Calculated properties

| Formula | Symmetry | System | Method | Remark | Substitution energy [eV] |
|---|---|---|---|---|---|
| SrCa₈Sb₆ | R-3, rhombohedral | Sn substituting for Sb, sublattice concentration 1/12 | SevenNet-l3i5 (machine-learned potential) | - | 1.17 |
| W₃MoGe₂Si₆ | C2/m, monoclinic | Ga substituting for Si (next to 3 Mo, 5 Si and 2 W), sublattice concentration 1/18 | PET-OMat-S (machine-learned potential) | - | 0.56 |
| Au7AgIn6Sn2 | Pmm2 | Ga substituting for Sn (next to 2 Ag and 5 Au), 1 in 4 | SevenNet-l3i5 (machine-learned potential) | - | -0.11 |
| Ag6InAl | R-3 | Pb substituting for In, 1 in 4 | MS0 | doubtful: it includes the strain energy of another functional's geometry | 0.62 |
| Y₅S₇ | C2/m, monoclinic | P substituting for S (site 2 of 4), sublattice concentration 1/21 | MACE-MPA-0 (machine-learned potential) | - | 1.67 |
| Zr₆RhSn | Pm-3, cubic | Cu substituting for Rh, sublattice concentration 1/4 | PET-OMat-S (machine-learned potential) | - | 1.21 |
| Cd3ZnSe3Te | R3m | As substituting for Te, 1 in 4 | WC | doubtful: it includes the strain energy of another functional's geometry | 1.42 |
| GaAl₆P₄As₃ | Imm2, orthorhombic | Ge substituting for P (site 2 of 2), sublattice concentration 1/8 | HSE06 hybrid DFT | doubtful: it includes the strain energy of another functional's geometry | 2.68 |